Computed values

Crystal & Case & Method & Remark & Binding energy (positive if bound) relative to interstitial H 8.1 Å into the GaAs (Fermi level at the VBM of GaAs) [eV] & Binding energy (positive if bound) relative to interstitial H 8.1 Å into the GaAs (Fermi level at mid-gap of GaAs) [eV] & Binding energy (positive if bound) relative to interstitial H 8.1 Å into the GaAs (Fermi level at the CBM of GaAs) [eV] \\
\hline
Ga dangling bond (backed by two As and one O) with added H near the interface of Al2O3 on Ga-terminated GaAs(001) & in the GaAs layer, 0.5 Å from its lower cation-terminated (001) boundary with Al$_{2}$O$_{3}$ (interface 2) & HSE06 & one site in one model; a lower structure may be missing; not checked against measurements & 0.90 & 2.15 & 1.91 \\